Simulation summary

NPb2SbZn [P21/m] was studied in SevenNet-0 (machine-learned potential) (remark: without LO-TO splitting), where its highest zone-center phonon frequency equals 561 cm-1. As3PRh4Ti4 [Pm] was studied in PET-OMat-S (machine-learned potential), where its formation energy equals -0.92 eV/atom. CGeLaMo2Si [P4mm] was studied in r²SCAN, where its formation energy equals -0.51 eV/atom. Within PBEsol, NiPtAuZn [P4/mmm] (spins ferromagnetic) is found to have a net magnetic moment of 0.07 μB/atom. Cs2H6Pd [Fm-3m] was studied in PET-MAD-S 1.6 (machine-learned potential), where its volume equals 20.1 Å³/atom. Within PBEsol, Zn3SiO [Imma] is found to have a formation energy of -0.22 eV/atom. Within SCAN, B2Ba2CoO6 [R-3m] (+3.6% biaxial strain in the (0001) plane) is found to have a spin polarisation near the Fermi level of -100 % and a largest spin moment on one atom of 2.686 μB. Within HSE06+D3(BJ), C8H32N4O16P4 [I-4] (at 4 GPa) is found to have a volume of 7.6 Å³/atom.